Simulation summary

## Li4Be3V3O12Cl (P-43n, cubic)
r2SCAN+U results
shear modulus: 34 GPa
Young's modulus E: 86 GPa

## TaVO4 (11-1) surface (P2/c, monoclinic), slab: large
the study of adsorption in HSE06+D4 (starting from r2SCAN+rVV10's structures) results
HSE06+D4 adsorption energy of hydrogen: -0.24 eV

## RaLa24As23 (C2, monoclinic)
r2SCAN+rVV10 results
formation energy from the elements: -1.5 eV per atom

## Cu16Be7SnGe8Te32 (P-4, tetragonal)
HSEsol results
mass per unit volume: 5.92 g/cc

## Cs3LiAgCuTeS2 (P21/m)
HSE06+D3 results
net magnetization: 0.0 Bohr magnetons per atom

## Ag3Sn2Si3P6 (I-43m, cubic)
r2SCAN+rVV10 results
formation energy from the elements: -0.2 eV per atom

## Y5Ge2Sb2 (Cmce)
r2SCAN+rVV10 results
formation energy from the elements: -1.2 eV per atom

## Ir7Ga8 (Pmmm)
r2SCAN meta-GGA results
mass per unit volume: 14.63 g/cc
E_coh per atom: 5.28 eV per atom
DOS(EF): 0.315 per eV per atom

## As2O3 (P21, monoclinic), germanium-on-arsenic substitution (Ge_As)
r2SCAN+rVV10, against HSE06's band edges results
deepest defect energy level (above the VBM or below the CBM, whichever is closer): 1.62 eV
donor depth below Ec: 2.69 eV
acceptor level above the VBM: 1.62 eV
classical barrier for nonradiative carrier capture: 0.89 eV
peak position of the acceptor luminescence band: 1.92 eV

## Li4Ca3AlPN6 (20-1) surface (P2/m, monoclinic)
r2SCAN meta-GGA results
E_surf: 0.7 J/m²

## AgHgRu2O7 (Imma, orthorhombic)
r2SCAN meta-GGA results
remark: the magnetic order is undecided
net magnetization: 0.0 Bohr magnetons per atom

## Y4Sc2O9 (C2/m)
r2SCAN meta-GGA results
calculated band gap Eg: 4.2 eV